- ordered Sn₀.₅Si₀.₃₇₅Ge₀.₁₂₅ (P3m1): HSE06 (remark: doubtful: it includes the strain energy of another functional's geometry) energy of formation 0.10 eV/atom
- LaGa₃ (C2/m): r2SCAN energy of formation -0.68 eV/atom
- BaSrAg₂Au₂Sn₂Se₈ (P2): rev-vdW-DF2 (remark: doubtful: it includes the strain energy of another functional's geometry) energy of formation -0.67 eV/atom
- Y₆FeSn₂ (P6̄2m): HSE06 (remark: doubtful: it includes the strain energy of another functional's geometry) energy of formation -0.47 eV/atom